formula & system & theory & remark & IR intensity per cell summed over both in-plane directions [km/mol] \\
\hline
otherwise unpassivated Si(001)-2×1 surface & band of the Ge-Cl stretch of Cl bonded to Ge (one mode per cell) at the reacting site before the step Cl* + H* → HCl(g) (at the two atoms of one dimer (Ge-Cl and Ge-H)), 2.4 nm² cell & DFT (PBEsol) & not checked against measurements; rough, from few k-points & 31 \\